Simulation summary

Fe$_{8}$CoNi$_{3}$ (space group C2/m, No. 12) was studied in DFT-r2SCAN, where its cell volume per atom equals 11.6 A^3/atom.

CdGe$_{3}$C$_{2}$ (space group P3m1, No. 156) (at 5 GPa) was studied in WC, where its cell volume per atom equals 15.7 A^3/atom.

Within MS-B86bl, Ir$_{2}$Zn$_{3}$ (space group R-3m, No. 166) is found to have a cell volume per atom of 13.7 A^3/atom.

Within DFT-r2SCAN, Al$_{2}$NP (space group P3m1, No. 156) (+1.6% biaxial strain in the (11-20) plane) is found to have a cell volume per atom of 15.3 A^3/atom.

Within DFT-r2SCAN, Na2K3RbAs2 (space group P3m1) (-3% uniaxial strain parallel to [11-20]) is found to have a cell volume per atom of 32.8 A^3/atom.

K4SeSO6 (space group P3m1) was studied in DFT-r2SCAN, where its cell volume per atom equals 18.4 A^3/atom.

Within MS-PBEl, PdAuAgCu (space group P4mm) is found to have a cell volume per atom of 15.0 A^3/atom.

WNb$_{2}$VC$_{4}$ (space group Pmm2, No. 25) was studied in DFT-PBEsol, where its cell volume per atom equals 10.5 A^3/atom.

Within BLYP, PtNi$_{2}$Si$_{4}$ (space group R-3m, No. 166) (at 6 GPa) is found to have a cell volume per atom of 14.1 A^3/atom.

Ga4NAs2Sb (space group I-42m) (at 0.5 GPa) was studied in B1WC, where its cell volume per atom equals 19.8 A^3/atom.

Within r2SCANh, Cd3HgTe4 (space group Amm2) is found to have a cell volume per atom of 37.0 A^3/atom.

MgBi2O6 (space group P42/mnm) was studied in BEEF-vdW, where its cell volume per atom equals 13.5 A^3/atom.

Si$_{4}$C$_{3}$Ge (space group P-43m, No. 215) (at 16 GPa) was studied in DFT-r2SCAN, where its cell volume per atom equals 11.6 A^3/atom.

CuSnO$_{2}$ (space group P6$_{3}$/mmc, No. 194) was studied in PET-OMat-S (machine-learned potential), where its cell volume per atom equals 13.4 A^3/atom.

Within BEEF-vdW, Zn$_{2}$Si (space group Fm-3m, No. 225) is found to have a cell volume per atom of 17.5 A^3/atom.

Within PET-MAD-S 1.6+D3(BJ) (machine-learned potential), HfRuBr$_{6}$ (space group P-31m, No. 162) is found to have a cell volume per atom of 28.5 A^3/atom.